Simulation summary

Fe2 Pd5 Pt5 (C2/m) | r2SCAN | electronic density of states near the Fermi level (within about 0.4 eV): 0.784 states/eV per atom | spin polarisation near the Fermi level: -17.63 % | maximum spin magnetic moment on a single atom: 3.556 μ_B
Al2 Co4 Nb1 Ti1 (P-4m2) | r2SCAN | length of lattice vector a: 3.541 Å | c-axis lattice parameter: 8.032 Å
O3 Os1 Tl1 (R-3) | HSEsol | calculated width of the largest electronic gap close to EF: 0.289 eV
Ir1 Ni9 Pt2 (P4/mmm) | PBEsol | electronic density of states near the Fermi level (within about 0.4 eV): 1.589 states/eV per atom | spin polarisation near the Fermi level: -34.93 % | maximum spin magnetic moment on a single atom: 0.653 μ_B
Co1 La6 Te2 (P31m), Sr_La defect (13-fold site), 1 in 18 | HSE06 | electronic density of states near the Fermi level (within about 0.4 eV): 0.813 states/eV per atom
Hf1 Rh1 Sc1 Zn1 (P4mm), (110) surface plane, 9.1 Å film | HSE06 | electronic density of states near the Fermi level (within about 0.2 eV): 0.524 states/eV per atom
Co3 Ni1 Pt4 (I4/mmm), neutral V_Co defect (next to 4 Ni and 8 Pt), 32-atom cell | r2SCAN | electronic density of states near the Fermi level (within about 0.4 eV): 0.817 states/eV per atom | spin polarisation near the Fermi level: -59.30 % | net μ_spin per cell: 32.84 μ_B | maximum spin magnetic moment on a single atom: 2.251 μ_B
monocalcium gallate (CaGa2O4) (Fd-3m), Na_Ca defect, 1 in 4 | LDA | net μ_spin per cell: 1 μ_B | maximum spin magnetic moment on a single atom: 0.183 μ_B
Au2 Sn1 Sr3 (P4/mmm), (101) surface plane, 3.6 Å film | SOGGA | workfunction: 2.79 eV
Al1 Ga3 Mn3 O12 Y1 (R-3) | PBEsol (remark: not the ground state) | E_form: -2.16 eV per atom
Y2Sc2O (P4/mmm), neutral Sc-on-Y antisite, 30-atom cell | HISS | electronic density of states near the Fermi level (within about 0.4 eV): 0.674 states/eV per atom
Al1 Co2 Si2 (P-3m1), As_Co defect, 16.7% As | PBEsol+SOC | electronic density of states near the Fermi level (within about 0.4 eV): 0.353 states/eV per atom